Computed values

When an iron atom occupying a zinc lattice site (site 1 of 4) in monoclinic Cd3Zn4O7 in Cm, #8 (substitution level 1/12) is calculated with r²SCAN, the lattice constant a is 5.786 Å, the lattice constant b is 3.337 Å, the lattice constant c is 19.82 Å, the mean distance from the doped site to its 4 nearest neighbours is 1.946 Å and the change in volume per atom is 0.363 %.
We ran BEEF-vdW on a neutral Cu-on-In antisite in Au4Cu3In in C2/m (32-atom cell) and found that its density of states within about 0.4 eV of the Fermi level is 0.315 states/eV per atom.
We ran r²SCAN on the (11-20) surface of HfZr2S6 in P-3m1 (9.4 Å film) and found that its ionization energy is 5.40 eV.
We ran SCAN+rVV10 on W4MoS7Se3 in Cm and found that its calculated widest gap near the Fermi level is 1.176 eV and its calculated gap between filled and empty levels is 1.176 eV.
When the (110) surface of Zr2MoCu in P4/mmm (9.4 Å film) is calculated with GGA-PBEsol, the density of states within about 0.2 eV of the Fermi level is 1.013 states/eV per atom.
When rhombohedral CdZn4S2Te3 in R3m, #160 is calculated with Stillinger-Weber (force field), the shear modulus (Hill average) is 31.46 GPa, the Young's modulus (Hill average) is 82.74 GPa, the elastic constant C11 is 130.1 GPa, the elastic constant C12 is 59.06 GPa, the elastic constant C13 is 46.30 GPa and the elastic constant C33 is 111.7 GPa.
When the (100) facet of tetragonal LaPdGe2Si in I4mm, #107 (t_film = 11.1 Å) is calculated with r²SCAN, the surface energy is 0.94 J/m2.
We ran r2SCAN+D3(BJ) on a neutral tellurium-on-molybdenum antisite (site 1 of 4) in monoclinic Mo4S4Se3Te in Cm, #8 (calculated in a cell of 24 atoms) and found that its mean outward shift of the defect site's first shell of neighbours is 0.125 Å and its largest shift of a host atom is 0.145 Å.
When the (110) facet of monoclinic SrCaAg in C2/m, #12 (t_film = 12.1 Å) is calculated with r²SCAN, the mean distance to the nearest neighbour is 3.100 Å, the distance between the film's outermost nuclei is 11.21 Å and the shortest distance between two atoms is 2.940 Å.
When trigonal Nb3V4Sn2 in P-3m1, #164 is calculated with SOGGA, the density of states within about 0.4 eV of the Fermi level is 1.061 states/eV per atom.
We ran MS1 on indium antimonide-I and found that its calculated gap between filled and empty levels is 0.000 eV.
When a manganese atom occupying a ruthenium lattice site in tetragonal YRu2Ga2B in P4/mmm, #123 (substitution level 1/8) is calculated with r2SCAN+rVV10, the substitution energy is 1.06 eV.
When a film, in (001) orientation, of HfVO4 (~10 Å slab cut parallel to {110} of the tetragonal parent structure, with Se occupying the outermost O sites) is calculated with HISS (remark: doubtful: this k-mesh is coarse for a metal), the work function is 6.56 eV.
When the (010) facet of monoclinic In3Ga2As4Sb in Cm, #8 (t_film = 4.2 Å) is calculated with DFT-LDA, the electron affinity is 3.72 eV.
When a sheet of WMoS3Te in Pm (1 layer) is calculated with evGW0@r2SCAN, the calculated band gap is 2.49 eV.
When the (001) surface of MgV2O6 in C2/c (5.4 Å film) is calculated with r2SCAN+rVV10, the ionization energy is 7.71 eV.